Calculated properties

Crystal	Symmetry	Case	Theory	Unit-cell parameter a [angstrom]	Length of lattice vector c [angstrom]	Average distance from the dopant site to its 6 nearest neighbors [angstrom]	Change in average atomic volume [%]
CoSc$_{7}$Cl$_{12}$	R$\bar{3}$	Ca$_\text{Sc}$ (next to 5 Cl and 1 Co), 1 out of 14	HSE	13.41	9.313	2.786	2.079